DFT (PBEsol) run on CaCo2As2 [I4/mmm], (101) surface, 7.4 Å film finished: work function φ = 4.52 eV
DFT (PBEsol) run on In3GaAl2Sb6 [P-4m2], neutral vacancy on the Al sublattice (V_Al), 24 atoms per supercell (remark: doubtful) finished: net spin magnetic moment per cell = 0.003 μB, maximum atom-resolved spin moment = 0.000 μB
DFT (PBEsol) run on L12 Fe3Pt [Pm-3m], neutral Pt vacancy, 32-atom cell (remark: doubtful) finished: net spin magnetic moment per cell = 67.29 μB
PET-OMat-S+D3(BJ) (machine-learned potential) run on Sc2InAl3N6 [P31m] finished: Hill-averaged shear modulus GH = 68.62 GPa, Young's modulus E in the Hill approximation = 179.9 GPa, C11 = 253.4 GPa, C12 = 102.5 GPa, C13 = 109.9 GPa, C33 = 277.5 GPa
rSCAN run on YSc3B8 [P6/mmm], neutral vacancy on the Sc sublattice (V_Sc), 24 atoms per supercell finished: DOS within ~0.4 eV of EF = 0.237 states/eV per atom
DFT (PBE) run on CsCaCl3 [Cmmm], Lu substitutional on Ca (Lu_Ca), 1 in every 6, with -1.5% equibiaxial strain parallel to (110) in the ordered crystal's frame (remark: doubtful: the moment doesn't fit the electron count, so bands are partly filled on this k-mesh) finished: net spin magnetic moment per cell = 0.664 μB, maximum atom-resolved spin moment = 0.158 μB
SevenNet-0 (machine-learned potential) run on CsRbCu2O4 [Amm2], (010) face, film 10.2 angstroms in thickness finished: γ_surf = 0.17 J/m²
vdW-DF-cx run on TaNbCTe [Imm2], (100) face, film 4.8 angstroms in thickness finished: DOS within ~0.2 eV of EF = 0.837 states/eV per atom